First-principles data

1. reaction MoO2(acac)2* → MoO2(acac)* + acac* on Mo(110) precovered with 11.4 Si per nm², 1.75 nm² cell, acac: acetylacetonate: rev-vdW-DF2 (remark: the barrier may be too high, as the path starts above the reactants' lowest state; DFT didn't follow the whole path) Mo-O bond length in the transition state (breaking bond) 2.17 angstrom, ν‡ (magnitude of the imaginary frequency, fixed slab) 40 1/cm, net adsorbate charge at the transition state from Bader analysis -1.76 e, ZPE(TS) − ZPE(reactant state) -0.04 eV